Simulation summary

amorphous InGaZnO4 of low density (5.24 g/cm³), In atom (neighbours O at 2.06, 2.07, 2.09 and 2.36 Å; H at 1.78 Å; nearest metal Zn at 2.97 Å; 1.78 Å from the defect) at an O vacancy holding two H (charge 0; as two H on metals; the missing O was bonded to 2 In and 2 Zn; nearest metals In at 1.9 Å, In at 2.2 Å, Zn at 2.3 Å, Zn at 2.3 Å and Ga at 3.4 Å) / r²SCAN (remark: such values missed their lab check, which had only other elements; a learned potential made the glass) / C_Q(¹¹⁵In) -244 MHz / EFG tensor asymmetry 0.33
amorphous ternary oxide containing indium and zinc in a mole ratio of 1 to 3, In atom (with a share of the trapped electrons; neighbours O at 2.12, 2.14, 2.27 and 2.38 Å; nearest metal Zn at 2.61 Å; 5.52 Å from the defect) at interstitial H (charge -1; as a hydroxyl; nearest metals In at 2.3 Å, Zn at 2.4 Å, Zn at 2.6 Å, In at 2.7 Å and Zn at 2.7 Å) / LAK on r2SCAN geometries (remark: such values missed their lab check, which had only other elements; a learned potential made the glass; it may ionize in a larger cell; metals trap two of the electrons, and in HSE06 such forms are almost never as stable as charge +1) / C_Q(¹¹⁵In) -237 MHz / EFG tensor asymmetry 0.65
amorphous ternary oxide containing indium and gallium in a mole ratio of 3 to 1, In atom (bonded to 6 O; 2.99 Å from the defect) at an O vacancy holding two H (charge 0; as two H on metals; the missing O was bonded to 3 In; nearest metals In at 1.9 Å, In at 2.1 Å, In at 2.1 Å, In at 3.7 Å and In at 3.7 Å) / r²SCAN (remark: such values missed their lab check, which had only other elements; a learned potential made the glass) / C_Q(¹¹⁵In) 184 MHz / EFG tensor asymmetry 0.73
In-Ga-Zn oxide (amorphous, 5:1:6 metal atomic ratio), In atom (bonded to 6 O; 2.51 Å from the defect) at interstitial H (charge +1; as a hydroxyl; nearest metals Zn at 2.4 Å, Zn at 2.5 Å, In at 2.5 Å, Zn at 2.5 Å and Ga at 2.6 Å) / r²SCAN (remark: such values missed their lab check, which had only other elements; a learned potential made the glass) / C_Q(¹¹⁵In) -230 MHz / EFG tensor asymmetry 0.41